crystal; space group; case; theory; calculated E_gap [eV]; measured
rock-salt barium sulfide; Fm-3m, No. 225; biaxial ε∥ = +1%, (001) plane; GW (G0W0 from LDA); 3.6; unstrained BaS (Fm-3m): band gap 3.78 eV
WMo3; C2/m; -; DFT-PBEsol; 0.0; -
La₈N₄S₃Se₃; Pm, No. 6; biaxial ε∥ = -0.75%, (001) plane; HSE06@PBE; 1.9; -
YZnPO; R-3m, No. 166; -; rSCAN; 1.6; -
ZrSnS₄; -; two-dimensional crystal; DFT-r2SCAN; 0.6; -
Mo₄SSe₇; Cm, No. 8; -; PBE0@PBE; 1.8; -
FeCo2Ni; P4/mmm; -; WC; 0.0; -
Ti₃CoSi₄; Pm, No. 6; -; DFT-PBEsol; 0.0; -
GaAlAsSb; P3m1, No. 156; at the lattice parameters of GaAlPSb; HSE06@PBE; 1.0; -
cubic SrHfO3; Pm-3m; at 8 GPa; GW (G0W0 from PBE); 5.6; SrHfO3 (cubic perovskite, Pm-3m) at ambient pressure: band gap 6.1 eV
ReMoS₂Se₂; Pm, No. 6; -; DFT (LDA); 0.0; -
beta-Ge3N4; P63/m; -; HSE06@PBE; 3.6; -
Cu₃In; Pm-3m, No. 221; at the lattice parameters of Ag₃In; DFT-r2SCAN; 0.0; -
Sc₃AlN₄; R-3m, No. 166; -; PW91; 0.2; -
HgGa₅; P-6m2, No. 187; -; r2SCAN+D4; 0.0; -
TiO2(B); C2/m; +2.4% biaxial strain in the (010) plane, other dimensions held; GFN1-xTB (tight binding); 2.1; TiO2 (TiO2 (B), C2/m): band gap 3.0 eV (n-type)